Simulation summary

When the Mo_In–F_i pair in bixbyite indium oxide (charge 0, spin 1, on the In site with 6 O at a mean 2.19 Å, about C1 symmetry, nucleus: In with 6 O at 2.13 to 2.25 Å, 3.34 Å from the atom with the most spin) is calculated with DD-PBE0 on HSE06 geometries (remark: rough, as it's sensitive to the k-mesh; the isotropic part lacks core polarization), the isotropic ¹¹⁵In hyperfine coupling a is 129 MHz and the axial ¹¹⁵In hyperfine coupling b (A∥ = a + 2b) is 2.49 MHz. When the V_Ge–F_i pair in alpha-germanium (at the experimental lattice parameters, charge state -3) is calculated with r²SCAN, the Bader charge of Ge (mean over 2 atoms 4.2 Å from the defect's centre) is -0.01 e, the Bader charge of Ge (one atom 4.4 Å from the defect's centre) is -0.05 e and the Bader charge of Ge (mean over 2 atoms 4.5 Å from the defect's centre) is -0.04 e. We ran r²SCAN+rVV10 on antipolar orthorhombic (Pbca) Hf0.5Zr0.5O2 co-doped with 6.25 cat.% La and 6.25 cat.% P (zero external stress, random alloy modelled by one Hf14Zr14La2P2O64 SQS) and found that its mean Bader charge of La is 2.17 e, its mean Bader charge of Hf is 2.73 e, its mean Bader charge of Zr is 2.68 e, its mean Bader charge of P is 3.86 e and its mean Bader charge of O is -1.37 e. We ran rev-vdW-DF2 on hafnium on the nitrogen site in freestanding monolayer h-BN and found that its most stable charge with Fermi level in mid gap is 0.00 e. When the gas-phase dissociative electron attachment e⁻ + Mn(allyl)2 → Mn(allyl) + allyl⁻ is calculated with CCSD(T)//ωB97X-D3(BJ) (remark: not checked against measurements; some of this molecule's thresholds have a large triples correction; a ground state's spin is unsure), the thermochemical threshold energy at 0 K is 1.73 eV. When the reaction Hf(N(CH3)2)2(NH3)(Cp)* → Hf(N(CH3)2)2(NH2)(Cp)* + H* on Hf/N-terminated HfN(100) is calculated with RPBE//rev-vdW-DF2 (remark: this method puts whole depositions too far uphill), the reaction energy (each species adsorbed separately) is -1.78 eV. We ran GGA-PBEsol on the band of the Mo-Cl stretch of Cl bonded to Mo (mixed with the skeletal bend at Mo bonded to Cl and three O; one mode per cell) at the reacting site after the step O-H* + MoO2Cl2 → O-MoO2Cl* + HCl on Si0.5Ge0.5(100) with each dimer bearing OH at its Si end and H at its Ge end, on alternating sides from dimer to dimer along the row (1.2 nm² surface cell) (remark: not checked against measurements; one random arrangement of the alloy; the product may have lower forms) and found that its infrared intensity (per cell, field normal to the surface) is 42 km/mol. We ran GGA-PBEsol on BP in F-43m (in tension along [100], other stresses relaxed) (remark: not checked against measurements; in r2SCAN an instability sets in before the peak) and found that its engineering tensile strain at the peak stress is 35 %. When a Si atom (bonded to 3 H and Si, and to O of the surface) of intact adsorbed Si2H6 on clean (-111)-oriented monoclinic ZrO2 surface (adsorption density 0.75 nm⁻²) is calculated with PBEsol ΔSCF on r²SCAN+rVV10 geometries (remark: its lab check passed, but had no case like this; at best metastable, as a reacted form is lower), the core-level Si 2p3/2 binding energy (from the vacuum level of the adsorbate-free surface, calibrated to one measured line) is 105.56 eV. When Hf0.25Zr0.75O2 (polar orthorhombic Pca2₁) doped with Sc on 12.5% of the cation sublattice and charge-balanced by vacancies on 3.12% of O sites (fully relaxed (zero stress), one Zr21Hf7Sc4O62 SQS realization, single ferroelectric domain, Voigt axes 1 ∥ long lattice vector and 3 ∥ P counted from fluorite) is calculated with r²SCAN+rVV10 (remark: not checked against measurements; functionals disagree widely), the piezoelectric constant d33 is 0.5 pm/V and the piezoelectric constant d33,f of a clamped film (along c) is -0.04 pm/V. When the Ga vacancy at the perfect basal screw dislocation in GaN (gallium nitride) in P6_3mc, hexagonal (Burgers vector 1/3⟨11-20⟩, line along ⟨11-20⟩, core structure: shuffle set, in the middle of a six-membered ring, one defect per 12.7 Å of line) is calculated with HSE06 on r²SCAN geometries (remark: the same calculation in r2SCAN missed its lab check in Si; the core shifts or is rebuilt, so it depends on the defects' spacing), the binding energy to the dislocation (positive if they attract, Fermi level 0.16 eV above the valence band) is 4.73 eV and the binding energy to the dislocation (positive if they attract, Fermi level 2.98 eV above the valence band) is 2.09 eV. When the Mg_Al–Zn_Al pair in w-aluminum nitride (charge -1, spin 1/2, about Cs symmetry, nucleus: Zn with 4 N at 1.97 to 2.11 Å, part of the defect, 2.11 Å from the atom with the most spin) is calculated with HSE06, the quadrupole coupling eQVzz/h of ⁶⁷Zn is 39.6 MHz, the field-gradient asymmetry η is 0.23, the net spin on the atom (in its Voronoi cell) is 0.050 electrons, the net s spin on the atom (in its PAW sphere) is -0.010 electrons, the net p spin on the atom (in its PAW sphere) is 0.021 electrons and the net d spin on the atom (in its PAW sphere) is 0.042 electrons.